Computed values

| compound | symmetry | system | theory | calculated band-gap energy [eV] |
|---|---|---|---|---|
| Pb₂TiO₄ | #139 | - | GW (G₀W₀@PBEsol) | 2.80 |
| ordered MoS₀.₂₅Se₁.₇₅ | #156 | -3.6% (0001) biaxial strain, out-of-plane dimension fixed | HSE06@PBE | 1.05 |